Q: What does PET-MAD-S 1.6 (machine-learned potential) give for RbAg₃Se₂ (P-3m1)?
A: The elastic modulus C44 is 12.45 GPa, the Poisson's ratio ν_H in the Hill approximation is 0.265, the longitudinal sound speed in the polycrystalline material is 2.318 km s⁻¹, the speed of sound (shear waves, polycrystal) is 1.310 km s⁻¹ and the Debye characteristic temperature from elastic data is 138.3 K.

Q: What does PET-MAD-S 1.6 (machine-learned potential) give for MoSiN₂ (P3m1)?
A: The elastic modulus C44 is 164.2 GPa, the Poisson's ratio ν_H in the Hill approximation is 0.251, the longitudinal sound speed in the polycrystalline material is 9.813 km s⁻¹, the speed of sound (shear waves, polycrystal) is 5.660 km s⁻¹ and the Debye characteristic temperature from elastic data is 857.9 K.